{"formula": "GaGeKO4", "sg": "I-4", "case": "[110] axis strained uniaxially by -2%", "xc": "r²SCAN", "remark": "doubtful", "directionally averaged hole effective mass (harmonic mean) [mₑ]": 4.251}
{"formula": "SiSb4S7", "sg": "P-3m1", "xc": "rev-vdW-DF2", "remark": "doubtful: the gap is so narrow that the bands may be inverted", "directionally averaged hole effective mass (harmonic mean) [mₑ]": 0.352}
{"formula": "Al2As2GaP", "sg": "Imm2", "case": "shear strain of +4.5% between the [100] and [001] directions", "xc": "rev-vdW-DF2", "directionally averaged hole effective mass (harmonic mean) [mₑ]": 0.219, "strain-induced change in total energy [meV/atom]": 7.790, "stress in shear [GPa]": 2.466}
{"formula": "C6H5FN2O2", "sg": "P21/c", "xc": "HSE06+D3", "remark": "doubtful", "directionally averaged hole effective mass (harmonic mean) [mₑ]": 2.121}
{"formula": "antifluorite CMg2", "case": "ε_biax = -0.75% in the (001) plane", "xc": "TASK", "directionally averaged hole effective mass (harmonic mean) [mₑ]": 0.698}
{"formula": "BeHg2MgTe4", "sg": "P3m1", "xc": "PBEsol", "remark": "doubtful: the gap is so narrow that the bands may be inverted", "directionally averaged hole effective mass (harmonic mean) [mₑ]": 0.091}
{"formula": "C14H12O8S4", "sg": "P-1", "case": "[100] axis strained uniaxially by +2.4%", "xc": "r2SCAN+D3(BJ)", "directionally averaged hole effective mass (harmonic mean) [mₑ]": 2.251, "strain-induced change in total energy [meV/atom]": 0.217, "uniaxial stress (tension positive) [GPa]": 0.308}
{"formula": "C2H6S2", "sg": "P212121", "case": "shear strain of +4.5% between the [100] and [010] directions", "xc": "r2SCAN+D3(BJ)", "directionally averaged hole effective mass (harmonic mean) [mₑ]": 3.739, "strain-induced change in total energy [meV/atom]": 0.461, "stress in shear [GPa]": 0.235}
{"formula": "alpha-O7V2Zn2", "sg": "C2/c", "xc": "PBEsol", "remark": "doubtful", "directionally averaged hole effective mass (harmonic mean) [mₑ]": 2.094}
{"formula": "AgScSe2", "sg": "P-3m1", "xc": "PBEsol", "directionally averaged hole effective mass (harmonic mean) [mₑ]": 0.233}
{"formula": "C2H8BrN", "sg": "C2/m", "case": "using the C2H8IN cell parameters", "xc": "rVV10", "remark": "doubtful", "directionally averaged hole effective mass (harmonic mean) [mₑ]": 6.430}
{"formula": "Hg2Pb3S4Se", "sg": "I-4m2", "case": "using the Cd3Hg2S4Se cell parameters", "xc": "r²SCAN", "directionally averaged hole effective mass (harmonic mean) [mₑ]": 0.699}